At the r2SCAN meta-GGA level, BaHfWO6 in Pc shows a magnetic moment of 0.0 Bohr magnetons per atom.
At the r2SCAN meta-GGA level, iron dinitride (FeN2) in Pa-3 shows a magnetic moment of 0.6 Bohr magnetons per atom.
At the r2SCAN meta-GGA level, KAlBi in P4/nmm shows a magnetic moment of 0.0 Bohr magnetons per atom.
According to r2SCAN+U, La2NiInO6 in Pmn21 (remark: the magnetic order is undecided) has a magnetic moment of 0.1 Bohr magnetons per atom.